First-principles data

Formula, Symmetry, Case, Theory, Remark, Result, lab value
YbNiSb, F-43m, -, optB88-vdW, 4f moments left out, DOS near EF (about ±0.4 eV) 0.939 states/eV per atom; maximum local spin moment 0.000 Bohr magnetons, -
Cd4FeOSe4, I-4, "neutral H interstitial, 30-atom cell", LDA, -, DOS near EF (about ±0.4 eV) 0.351 states/eV per atom; spin polarisation near the Fermi level -93.85 %; net μ_spin per cell 11.17 Bohr magnetons; maximum local spin moment 3.296 Bohr magnetons, -
triclinic AsGa2In4N5, P1, "substitutional Si on the Ga site (4-fold site), 1 in 4", HSEsol, -, DOS near EF (about ±0.4 eV) 0.080 states/eV per atom, -
rhombohedral AgInSe2, R-3m, -, rMS-RPBEl, -, DOS near EF (about ±0.4 eV) 0.336 states/eV per atom, -
L12 Pt3V, -, -, optB88-vdW, -, DOS near EF (about ±0.4 eV) 1.069 states/eV per atom; spin polarisation near the Fermi level 63.86 %; maximum local spin moment 1.400 Bohr magnetons, "Pt3V (phase not stated): ordered moment = 1 μB (for V, 1.7 K, atomically ordered)"
orthorhombic Al8Co3Cu2, Cmmm, -, HSE06, -, DOS near EF (about ±0.4 eV) 0.245 states/eV per atom, -
hexagonal IrMg4RhSn2, P-6m2, -, BLYP, -, DOS near EF (about ±0.4 eV) 0.395 states/eV per atom, -
tetragonal LaMg2Si2, I4/mmm, "substitutional As on the Si site, 4.17% As", AM05, -, DOS near EF (about ±0.4 eV) 0.427 states/eV per atom, -
tetragonal Hf2Si, I4/mcm, "substitutional Ag on the Hf site, 1 in 16", HSE12s, -, DOS near EF (about ±0.4 eV) 0.451 states/eV per atom, -
tetragonal Ag3MnSe4, I-42m, "substitutional Mo on the Mn site, 1 in 4", PBEsol, -, DOS near EF (about ±0.4 eV) 0.412 states/eV per atom; spin polarisation near the Fermi level 49.21 %; net μ_spin per cell 7.081 Bohr magnetons; maximum local spin moment 2.748 Bohr magnetons, -
tetragonal HfNbZn2, P4/mmm, "neutral Zn vacancy, 32-atom cell", HSE06, -, DOS near EF (about ±0.4 eV) 0.478 states/eV per atom, -
Y3PtGa3Sn2, P31m, "neutral Sn vacancy, 27-atom cell", HISS, -, DOS near EF (about ±0.4 eV) 0.356 states/eV per atom, -
tetragonal Ni9Sb2Ta, P4/mmm, "substitutional W on the Ta site, 1 in 4", LDA, -, DOS near EF (about ±0.4 eV) 0.729 states/eV per atom, -
orthorhombic AuGaSrZn2, Fmm2, -, HISS, -, DOS near EF (about ±0.4 eV) 0.375 states/eV per atom, -
hexagonal GaPd2Sr, P6_3/mmc, "neutral Sr vacancy, 32-atom cell", r2SCAN, -, DOS near EF (about ±0.4 eV) 0.418 states/eV per atom, -
tetragonal Nb6PdW, I4/mmm, "substitutional Zr on the Nb site (next to 12 Nb, 1 Pd and 1 W), 1 in 24", r2SCAN, -, DOS near EF (about ±0.4 eV) 0.813 states/eV per atom, -